LDA on r2SCAN+rVV10 geometries run on Hf_Ti substitutional defect at the 180° DW on (100) in tetragonal BaTiO3, with a and b clamped to SrTiO3, charge 0, defect at (0.5, 0.5, 0.5) of the non-polar parent's cell, one defect per 65 Å² of wall, wall moving held flat (remark: not checked against measurements; may not be converged with the cell's length) finished: barrier for the wall to step through the defect (easier direction) = 0.198 eV, barrier for the wall to step through the defect (harder direction) = 0.198 eV, highest overall climb for the wall to pass the defect (easier direction) = 0.375 eV, highest overall climb for the wall to pass the defect (harder direction) = 0.375 eV, barrier for the same area of wall without the defect = 0.350 eV
r2SCAN-D4//ωB97X-D3(BJ) run on gas-phase electron-impact dissociative ionization e + GaCl(NH2)2 → Ga(NH2)2⁺ + Cl + 2e (remark: not checked against measurements) finished: thermochemical threshold energy at 0 K = 11.24 eV
PBEsol ΔSCF on r2SCAN+rVV10 geometries run on bare Rh(111), F atom (in F5Mo; bonded to Mo) of the adsorbed product of the step MoF6 → MoF5* + F*, coverage 1.01 per nm² (remark: its lab check passed, but had no case like this; the product may have lower forms) finished: core-level F 1s binding energy (from the Fermi level, calibrated to one measured line) = 683.97 eV
optB88-vdW//rev-vdW-DF2 run on the reaction cyclo[C(CHC)CHCHCHCH]* → CHCHCHCHCCHC* on Ni(111) (remark: not checked against measurements) finished: reaction energy (each species adsorbed separately) = 0.67 eV